reaction Ir(MeCp)(chd)* → Ir(MeCp)* + chd* on Ir(111) precovered with 3.7 NH per nm², 1.61 nm² cell, chd: 1,3-cyclohexadiene by RPBE//rev-vdW-DF2 (remark: the layer has a lower arrangement that the search missed; the search may have missed a lower arrangement of the layer; the path may rise further; only an estimate, as no saddle converged; the reactant is unbound in this method, so this means little) => E_TS − E_IS, with the adsorbed reactant as initial state 1.32 eV
the reaction MoOCl3* → MoCl3* + O* on Mo(110) precovered with 10.7 CO per nm², 1.12 nm² cell by rev-vdW-DF2 (remark: this method missed its lab check on clean surfaces' barriers; an adsorbed state may be short-lived; it may split as it lands; the saddle has no imaginary mode on a rigid slab; an earlier saddle may be higher) => E_TS − E_IS, with the adsorbed reactant as initial state 0.00 eV
Ru(acac)2(CO)₂* → Ru(acac)(CO)₂* + acac* on Ru(0001)/NH (3.8 NH per nm²), 1.59 nm² cell, acac: acetylacetonate by optB88-vdW//rev-vdW-DF2 (remark: the same calculation in rev-vdW-DF2 missed its lab check on clean surfaces' barriers; DFT didn't follow the whole path) => E_TS − E_IS, with the adsorbed reactant as initial state 0.75 eV
reaction Ru(EtCp)2* → Ru(EtCp)* + (EtCp)* on Al-terminated RuAl(100) precovered with 13.6 H per nm², slab area 1.61 × 10⁻¹⁴ cm² per cell by rev-vdW-DF2 (remark: this method missed its lab check on clean surfaces' barriers; DFT didn't follow the whole path) => E_TS − E_IS, with the adsorbed reactant as initial state 1.39 eV
reaction RhCp(CO)2* → Rh(CO)2* + (Cp)* on Rh(111) precovered with 7.6 CO per nm², slab area 1.57 × 10⁻¹⁴ cm² per cell by r2SCAN+rVV10//rev-vdW-DF2 (remark: the same calculation in rev-vdW-DF2 missed its lab check on clean surfaces' barriers; DFT didn't follow the whole path; the slab's lower magnetic state isn't used) => E_TS − E_IS, with the adsorbed reactant as initial state 1.37 eV, E_a,app (from the gas-phase reactant) -2.04 eV
reaction Ni(tmeda)(C2H4)Cl* → Ni(tmeda)Cl* + C2H4* on Al-terminated NiAl(100), tmeda: tetramethylethylenediamine by optB88-vdW//rev-vdW-DF2 (remark: the same calculation in rev-vdW-DF2 missed its lab check; a bond is so stretched that an adsorbate may be little more than its pieces; an earlier saddle may be higher; further bonds break past the saddle) => E_TS − E_IS, with the adsorbed reactant as initial state 0.06 eV
C–SiI₃ bond scission in cyclo[CH(SiI₃)CHCHCHCH]* giving (Cp)* + SiI₃* on Ni/Si-terminated NiSi(010) (lattice axes b < a < c) by r2SCAN+rVV10//rev-vdW-DF2 (remark: the same calculation in rev-vdW-DF2 missed its lab check) => E_TS − E_IS, with the adsorbed reactant as initial state 1.22 eV, E_a,app (from the gas-phase reactant) -1.76 eV